DFT results

- Cu2Ga2TeS3 (C2): PET-MAD-S 1.6 (machine-learned potential) bulk modulus B 70 GPa
- ordered Cd₀.₂₅Zn₀.₇₅Te (Pmm2): r2SCAN+D3(BJ) (remark: doubtful: it includes the strain energy of another functional's geometry) formation energy from the elements -0.52 eV per atom
- CaPbN₂ (I-42d): r²SCAN formation energy from the elements -0.09 eV per atom
- Hf₃NbBi₂P₂ (P3m1): PBEsol+DMFT largest persistent d-electron local moment in the paramagnet 0.123 μ_B, maximum instantaneous local moment of a d shell 1.759 μ_B, m*/m_band 1.055
- Pt₂Cu₃ (R-3m), (0001) plane strained biaxially by -1.2%: SevenNet-l3i5 (machine-learned potential) volume 13.4 A^3/atom
- TaRe₃ (P4/nmm): SevenNet-0 (machine-learned potential) (remark: without LO-TO splitting) ω_max(Γ) 157 cm^-1
- AgGaTe₂ (P-4m2): PET-OMAD-S (machine-learned potential) arithmetic mean of the Voigt and Reuss shear moduli 17.33 GPa, modulus of elasticity (Hill average) 46.30 GPa, elastic stiffness constant C11 72.77 GPa, elastic stiffness constant C12 27.34 GPa, elastic stiffness constant C13 40.14 GPa, elastic stiffness constant C33 61.47 GPa
- SrZn2GaSi (I4mm): MACE-MPA-0 (machine-learned potential) (remark: without LO-TO splitting) ω_max(Γ) 292 cm^-1
- Ge₃Se₄ (Pbam): WC mean density of states in a window of roughly ±0.4 eV centred on E_F 0.248 states/eV per atom
- Hf₅VPd₄ (Cmmm): MACE-MPA-0 (machine-learned potential) arithmetic mean of the Voigt and Reuss shear moduli 56.83 GPa, modulus of elasticity (Hill average) 148.9 GPa, frequency of the highest optical mode at Γ in the computed cell 168.4 cm^-1, polycrystalline Poisson's ratio ν (Hill average) 0.310, longitudinal sound velocity v_l (polycrystalline) 4.082 km/s, transverse acoustic velocity v_T in polycrystalline form 2.141 km/s
- Mg₂Zn₃SSe₄ (Cm): GGA-PBEsol volume 23.1 A^3/atom
- CsAgSnCl6 (P312): LDA (remark: without LO-TO splitting) ω_max(Γ) 289 cm^-1
- Ta5Cr (P-3m1): SevenNet-0 (machine-learned potential) formation energy from the elements 0.05 eV per atom
- CaGa₂SiP₃N (Cm): SevenNet-0 (machine-learned potential) bulk modulus B 61 GPa
- Hf2ZrIn9 (Fmmm): PET-OMat-S (machine-learned potential) transverse acoustic velocity v_T in polycrystalline form 1.997 km/s, Θ_D (elastic) 233.5 K
- LaMgNi₂Ga₂ (P-3m1), P = 3 GPa: BLYP calculated energy band gap 0.00 eV
- Co₂AlSi (P4/mmm): GGA-PBEsol longitudinal sound velocity v_l (polycrystalline) 7.477 km/s, transverse acoustic velocity v_T in polycrystalline form 4.157 km/s, Θ_D (elastic) 624.0 K
- Pd₂B (Pnnm): AM05 mean density of states in a window of roughly ±0.4 eV centred on E_F 0.271 states/eV per atom
- ordered CdS₀.₆₂₅Te₀.₃₇₅ (P3m1): HSE calculated energy band gap 0.70 eV
- In₃Ga₂AsSb₄ (R3m): r²SCAN volume 31.3 A^3/atom
- Cu₂Al₃ (P-3m1): vdW-DF-cx volume 14.9 A^3/atom
- CdMg₄S₄Se (I-4m2), (110) plane strained biaxially by -1.5%: r²SCAN volume 23.7 A^3/atom
- Pt₄Pd₃Si (I4/mmm), shear strain of +1.12% between the [110] and [001] directions: PET-OMat-S (machine-learned potential) (remark: without LO-TO splitting) ω_max(Γ) 241 cm^-1
- Ta₄CuAu₂ (Cmmm), in the Ta₄CuNi₂ lattice: HSE calculated energy band gap 0.00 eV
- B₄N₃As (P3m1), (0001) biaxial strain, ε_∥ = +2.4%, ε_⊥ = 0: r²SCAN phonon-limited basal-plane resistivity at room temperature 60.77 uOhm cm, c-axis electron-phonon resistivity at room temperature 154.2 uOhm cm, electron mean free path at room temperature 6.380 nm
- Zr₃CoNi₂Al₃ (P-62m): r²SCAN mean density of states in a window of roughly ±0.2 eV centred on E_F 0.630 states/eV per atom
- wurtzite ZnSe (P6₃mc): r²SCAN unit-cell parameter a 3.998 Å, unit-cell parameter c 6.573 Å, D_calc 5.270 g cm⁻³, nearest-neighbor distance averaged over all atoms 2.452 Å, shortest Se–neighbor distance in the first coordination shell 2.452 Å, maximum first-shell bond length around selenium 2.457 Å [experimental value: a = 3.996 Å (wurtzite, 298 K, metastable phase), density = 5.26 g/cm³ (wurtzite, 300 K)]
- cubic InN, [111] axis strained by +2.4%, remaining dimensions unchanged: GGA-PBEsol energy relative to the unstrained structure 6.522 meV per atom, stress along the uniaxial loading direction (positive for tension) 5.634 GPa
- Ag₃Ga (Pm-3m), (111) plane strained biaxially by +0.8%: r²SCAN softest optical mode frequency at q = 0 (negative if unstable) 80.45 cm^-1
- L12 Ni₃Co: r²SCAN unit-cell parameter a 3.488 Å, D_calc 9.194 g cm⁻³, nearest-neighbor distance averaged over all atoms 2.467 Å, mean bond length at the Ni site for 12-fold coordination 2.467 Å
- TiWS₂Se₂ (P-3m1), P = 6 GPa: LDA+SOC mean density of states in a window of roughly ±0.2 eV centred on E_F 0.330 states/eV per atom
- Hg₂SnGeP₄ (I-4): HSE volume 23.8 A^3/atom